Simulation summary

oxygen vacancy (V_O) close to the interface between amorphous Al$_{2}$O$_{3}$ and amorphous InGa$_{3}$Zn$_{2}$O$_{8}$, 1.1 Å from interface 1 in a-InGa$_{3}$Zn$_{2}$O$_{8}$, coordinated by 2 Ga and 1 In
functional: HSE
remark: one site in one model; one charge is only metastable; the glass itself may hold the carrier; a lower structure may be missing; this method missed its lab check
E(+2/0) − E$_{V}$, with E$_{V}$ of amorphous InGa$_{3}$Zn$_{2}$O$_{8}$: 3.54 eV
trap level (+2/0) below E$_{C}$ of a-InGa$_{3}$Zn$_{2}$O$_{8}$: -0.68 eV
E(+2/0) − E$_{V}$, with E$_{V}$ of amorphous Al$_{2}$O$_{3}$: 3.28 eV
trap level (+2/0) below E$_{C}$ of a-Al$_{2}$O$_{3}$: 2.15 eV

Sb-substituted wurtzite AlN (16.7% cation-site substitution), σ = 0, single SQS configuration, Al$_{40}$Sb$_{8}$N$_{48}$
functional: DFT-LDA
remark: not checked against measurements
cell length a: 3.168 Å
c-axis lattice parameter: 5.101 Å

monoclinic (P21/c) HfO2 with La on 12.5% of the cation sites and compensating vacancies on 3.12% of the O sites, with the dopants clustered on neighbouring sites, Hf$_{28}$La$_{4}$O$_{62}$ supercell, zero stress
functional: r2SCAN+rVV10
remark: not checked against measurements
K$_{VRH}$: 166 GPa
Hill-averaged shear modulus: 82 GPa

the reaction CH3CHCH* → CH2CHCH* + H* on Ni/Si-terminated NiSi(111)
functional: harmonic transition-state theory on optB88-vdW//rev-vdW-DF2
remark: the same calculation in rev-vdW-DF2 missed its lab check on barriers
log10 of the forward rate constant in s⁻¹ at 200 °C: -2.9
log10 of the forward rate constant in s⁻¹ at 300 °C: -0.2
log10 of the forward rate constant in s⁻¹ at 400 °C: 1.8
log10 of the backward rate constant in site⁻¹ s⁻¹ at 300 °C and unit coverages: 0.3

perovskite BaTiO3 with 2 Ga for Ti and 1 O vacancy in 8 formula units, lowest arrangement found, stress-free, space group P4mm, pseudocubic axes a ≤ b ≤ c
functional: GGA-PBEsol
remark: the same calculation in r2SCAN+rVV10 missed its lab check; the cell is polar, so this may be a frozen ferroelectric's response
wavenumber of the soft transverse optical phonon polarised along a: 57 cm⁻¹
soft-mode frequency along the b axis: 57 cm⁻¹
c-axis soft-mode frequency: 141 cm⁻¹
soft-mode dielectric strength normalised to the sum over all polar phonons (E ∥ a): 0.94
fractional soft-mode contribution to ε$_{ion}$ along b: 0.94
fraction of the c-axis ionic permittivity due to the soft mode: 0.10

supported Ti_6 cluster on bare GaN(10$\bar{1}$0), lowest-energy geometry found, no chemical reaction with the support
functional: r2SCAN+rVV10
remark: this method missed its lab check; a larger cell may hold a lower, longer shape; rests on an intact structure that is metastable against reacting with the surface
E$_{b}$ = [n E$_{adatom}$/slab − E$_{cluster}$/slab − (n − 1) E$_{slab}$]/n: -0.02 eV
E$_{detach}$ (one atom to an isolated adatom): 0.17 eV
formation energy per atom relative to the bulk metal: 0.50 eV
mean adsorption energy per atom relative to free atoms (positive = exothermic): 4.37 eV
energy to split into supported clusters of 4 and 2 atoms: -0.42 eV
energy to split into supported clusters of 3 and 3 atoms: -0.69 eV

the reaction Mo(NH)I* → MoNI* + H* on Mo/N-terminated β-Mo2N(001)
functional: optB88-vdW//rev-vdW-DF2
remark: this method puts whole depositions too far uphill; the program warned about an electronic state
surface reaction energy ΔE, each adsorbate in its own cell: -0.02 eV

gaseous Mo(O)MeCl, name: chloro(methyl)oxomolybdenum
functional: CCSD(T)//ωB97X-D3(BJ)
remark: not checked against measurements
ionisation energy (vertical): 9.22 eV
ionization energy (adiabatic): 8.39 eV
EA_v: 1.50 eV
electron affinity (adiabatic): 1.63 eV
VDE (anion): 1.64 eV

the reaction SiHOH* → SiOH* + H* on Mo(111)
functional: rev-vdW-DF2
remark: not checked against measurements
surface reaction energy ΔE, each adsorbate in its own cell: -0.24 eV

gaseous butylphosphonic acid (BuPO3H2), C atom (bonded to 3 H and C), isolated molecular species
functional: r2SCAN+rVV10
r(C-H): 1.09 Å
C–C bond length: 1.52 Å

CuAl in C2/m, W substituting for Cu, Cu site with multiplicity 2 and Wyckoff letter a, axes chosen so that β = 125°
functional: LAK + defect scattering theory
remark: not checked against measurements
direction-averaged residual resistivity per atomic percent in the dilute limit: 32.3 μΩ cm per at.%

I atom loss from gaseous TeI$_{4}$ to form TeI$_{3}$
functional: ωB97M-V//ωB97X-D3(BJ)
remark: not checked against measurements
0 K bond dissociation energy: 0.95 eV